Simulation summary

According to DFT (PBE), ordered In0.5Ga0.5AlO3 [#146] ((0001) biaxial strain, ε = +1.6%) has a V/N of 10.2 Å³ per atom.
At the DFT (PBE) level, a 2D sheet of GeBi2Te4 (uniaxially strained in-plane by +0.8%, normal to a shortest lattice vector) shows a ⟨dNN⟩ of 3.048 Å, a thickness d from the bottommost to the topmost atom of 11.03 Å, a shortest bond length from Ge to its first coordination sphere of 3.024 Å, a maximum distance from Ge to its first-shell neighbors of 3.032 Å and an in-plane transverse strain of -0.174 %.
At the r2SCAN+D3(BJ)-ATM level, GdZnTl [P63/mmc] shows a largest on-site spin moment of 7.269 μ_B.
At the r2SCAN meta-GGA level, Mn2GaB [Pmn21] shows a net magnetic moment μ of 1.19 μB per atom.